First-principles data

## FeCoNi2 (P-3m1), (10-10) surface, 8.5 Å film
DFT (PBEsol) results
γ_surf: 2.5 J/m2

## LaIrAs2 (R-3m), (11-20) surface, 4.1 Å film
hybrid DFT (HSE06) results
remark: doubtful: it includes the strain energy of another functional's geometry
γ_surf: 1.1 J/m2